Simulation summary

| Formula | System | Functional | Remark | Charge state stable throughout the band gap of ZnO [e] |
|---|---|---|---|---|
| O vacancy near the a-Al2O3/ZnO(11-20) interface | within a-Al2O3, 5.3 Å beyond interface 1, first shell of 3 Al | TASK | one site in one model; shallow levels aren't counted; includes a wider rearrangement of the stack; a lower structure may be missing | 2 |